{"compound": "Li1 Sc2 Te3", "space_group": "Immm", "method": "r2SCAN+rVV10", "mean atomic volume [Å³ per atom]": 25.2}
{"compound": "Pt8 W1", "space_group": "I4/mmm", "method": "DFT-r2SCAN", "mean atomic volume [Å³ per atom]": 15.3}
{"compound": "Na2AgNiF6", "space_group": "P21/c", "method": "r2SCAN+U", "mean atomic volume [Å³ per atom]": 12.5}
{"compound": "Mg8Au2Ga", "space_group": "Immm", "method": "DFT-r2SCAN", "mean atomic volume [Å³ per atom]": 19.6}
{"compound": "Bi4 F1 La4 O3 S8", "space_group": "I-42m", "method": "r2SCAN+rVV10", "mean atomic volume [Å³ per atom]": 22.2}
{"compound": "Co2 Ir1 Ni1 Sc4", "space_group": "R-3m", "method": "DFT-r2SCAN", "mean atomic volume [Å³ per atom]": 16.0}
{"compound": "Ba2Mg6AgGa", "space_group": "R-3m", "method": "DFT-r2SCAN", "mean atomic volume [Å³ per atom]": 29.1}
{"compound": "La1 Ni1 Zn2", "space_group": "R3m", "method": "DFT-r2SCAN", "mean atomic volume [Å³ per atom]": 19.6}
{"compound": "Al10 La1 Pd2", "space_group": "Fmmm", "method": "DFT-r2SCAN", "mean atomic volume [Å³ per atom]": 17.1}
{"compound": "Y[B(OH)4](SO4)·2H2O", "space_group": "P-1", "method": "r2SCAN+rVV10", "mean atomic volume [Å³ per atom]": 9.2}
{"compound": "C12H20N2O", "space_group": "P21", "method": "r2SCAN+rVV10", "mean atomic volume [Å³ per atom]": 8.0}
{"compound": "Ir6 Mn1 Ru5", "space_group": "Cmmm", "method": "DFT-r2SCAN", "mean atomic volume [Å³ per atom]": 13.9}
{"compound": "Br6 Ca3 Cl2 Na2", "space_group": "R-3m", "method": "r2SCAN+rVV10", "mean atomic volume [Å³ per atom]": 31.6}
{"compound": "B1 C1 Fe1 Sc1", "space_group": "P4/nmm", "method": "DFT-r2SCAN", "mean atomic volume [Å³ per atom]": 10.9}
{"compound": "ScMnGa2", "space_group": "Cmcm", "method": "DFT-r2SCAN", "mean atomic volume [Å³ per atom]": 16.9}
{"compound": "Nb6 Ta1 Ti8", "space_group": "R-3", "method": "DFT-r2SCAN", "mean atomic volume [Å³ per atom]": 17.8}